Simulation summary

Sc2ZrIn [#25]; PBEsol; Poisson's ratio from the Hill-averaged bulk and shear moduli: 0.270; speed of sound (longitudinal, polycrystalline): 4.888 km s⁻¹; shear sound speed (polycrystalline): 2.744 km s⁻¹; Debye temperature Θ_D from the average sound velocity: 323.1 K
Sc3PtO [#221]; LDA; Poisson's ratio from the Hill-averaged bulk and shear moduli: 0.348; speed of sound (longitudinal, polycrystalline): 5.364 km s⁻¹; shear sound speed (polycrystalline): 2.593 km s⁻¹; Debye temperature Θ_D from the average sound velocity: 350.4 K
ZrTiSi [#139]; PBEsol; Poisson's ratio from the Hill-averaged bulk and shear moduli: 0.288
La2AgIn3 [#156]; PBEsol; Poisson's ratio from the Hill-averaged bulk and shear moduli: 0.253; speed of sound (longitudinal, polycrystalline): 3.795 km s⁻¹; shear sound speed (polycrystalline): 2.182 km s⁻¹; Debye temperature Θ_D from the average sound velocity: 241.6 K
Nb3Mo5 [Im-3m]; r2SCAN; Poisson's ratio from the Hill-averaged bulk and shear moduli: 0.329; speed of sound (longitudinal, polycrystalline): 6.136 km s⁻¹; shear sound speed (polycrystalline): 3.100 km s⁻¹; Debye temperature Θ_D from the average sound velocity: 407.1 K
Ce3CrN [#221]; PBEsol; Poisson's ratio from the Hill-averaged bulk and shear moduli: 0.373; speed of sound (longitudinal, polycrystalline): 3.689 km s⁻¹; shear sound speed (polycrystalline): 1.661 km s⁻¹; Debye temperature Θ_D from the average sound velocity: 200.1 K
mercuric fluoride [#225]; LDA; Poisson's ratio from the Hill-averaged bulk and shear moduli: 0.417; speed of sound (longitudinal, polycrystalline): 3.916 km s⁻¹; shear sound speed (polycrystalline): 1.480 km s⁻¹; Debye temperature Θ_D from the average sound velocity: 209.2 K
Mo3Pb [Pm-3n]; HSE06; Poisson's ratio from the Hill-averaged bulk and shear moduli: 0.312; speed of sound (longitudinal, polycrystalline): 5.447 km s⁻¹; shear sound speed (polycrystalline): 2.846 km s⁻¹; Debye temperature Θ_D from the average sound velocity: 370.2 K